{"compound": "antipolar orthorhombic (Pbca) Hf0.5Zr0.5O2 with Ba on 6.25% of the cation sites and compensating vacancies on 3.12% of the O sites", "system": "clamped to the polar phase's (001) plane at 0% biaxial strain, in its own lowest orientation, one quasi-random Hf15Zr15Ba2O62 cell", "method": "r2SCAN+rVV10", "remark": "not checked against measurements", "theoretical band gap (counting any defect levels) [eV]": 4.38}
{"compound": "the reaction CCHCHCHCHC* → CCHCHCHCC* + H* on Pt(111)", "method": "rev-vdW-DF2", "remark": "not checked against measurements", "reaction energy E_rxn, non-interacting separate adsorbates [eV]": 0.34}
{"compound": "S diffusion along the coincidence interface of Cu(111) with Al-terminated wurtzite AlN(0001)", "system": "matched at 13:9 surface cells, rotated by 13.9°, AlN strained by -2.2% and -2.2%", "method": "RPBE", "remark": "the same calculation in r2SCAN missed its lab check; an idealized interface", "ΔE_sub of S relative to the most stable S state there [eV]": 0.00, "energy of the S_Cu–V_Cu pair relative to the most stable S state there [eV]": 0.64, "energy penalty for S as an interstitial or interstitialcy relative to its most stable state there [eV]": 1.11}
{"compound": "OH/H₂O-terminated GaN(0001) (3:1, one adsorbate on each top Ga atom)", "system": "surface O atom (bonded to Mo of the adsorbate; accepting an H bond from O; 1.6 Å above the adsorbate-free surface's top heavy atom) beside reacted MoF6 (turned into F6MoO (with O from the slab, on Ga)), adsorbate coverage of 0.95 per nm²", "method": "r2SCAN on r2SCAN+rVV10 geometries", "remark": "the slab has an unscreened polarization field; the surface is metastable, as it has a lower form; other products may be lower; less sure, as electrons probably drifted into a level that the hole pulls down", "O Bader charge (core-hole state, incl. hole charge) [e]": -0.49}
{"compound": "zinc blende Si₀.₅Ge₀.₅", "space_group": "F-43m", "system": "Nb_{Si} center, an ordered alloy, charge -1, spin 1, about Td symmetry, nucleus: Si with 4 Ge at 2.40 Å, 6.79 Å from the atom with the most spin, mean of 12 alike, the higher in isotropic coupling's size of 2 such", "method": "HSE06", "remark": "the isotropic part lacks core polarization", "isotropic ²⁹Si hyperfine parameter A_iso [MHz]": 0.60, "axial spin-dipolar term b of the ²⁹Si A-tensor (A∥ = a_iso + 2b) [MHz]": 0.04}
{"compound": "amorphous In-Ga-Zn oxide (In:Ga:Zn = 4:1:1)", "system": "O atom (bonded to 2 In and 2 Zn; 2.85 Å from the defect) at an O vacancy with one H 2.6 Å away (charge -1; as H on metal; the missing O was bonded to 3 In and 1 Zn; the metals nearest to the vacant site are Ga at 1.7 Å, In at 1.7 Å, In at 2.5 Å, In at 2.9 Å and Zn at 3.2 Å)", "method": "HSE06 on r2SCAN geometries", "remark": "such values missed their lab check; a learned potential made the glass; metals trap two of the electrons, and in HSE06 such forms are almost never as stable as charge +1", "C_Q (e²qQ/h) of ¹⁷O [MHz]": 2.00}
{"compound": "aqueous conversion of [Hf(C3H4O3)(H2O)6]²⁺ (dodecahedral, singlet, ligand bound by 1 alcohol O and 1 carboxyl O) to [Hf(C3H5O3)(OH)(H2O)4]²⁺ (pentagonal bipyramidal, singlet, ligand bound by 1 alcohol OH and 1 carboxyl O, protonated at coordinated alcohol O)", "system": "balanced by liquid water; ligand, in any protonation state: L-lactate", "method": "PBE0-D3(BJ)/SMD//B3LYP-D4 with no outer waters", "remark": "not checked against measurements", "standard Gibbs free energy change at 25 °C [kJ/mol]": -9.4}
{"compound": "near-interface O vacancy in a-SiO₂/β-Ga₂O₃(-201)", "system": "3.0 Å into β-Ga₂O₃ from interface 2, site bonded to 4 Ga", "method": "HISS", "remark": "one site in one model; a metastable level in HSE06; the same calculation in HSE06 missed its lab check", "(+1/0) CTL referenced to the VBM of β-Ga₂O₃ [eV]": 3.22}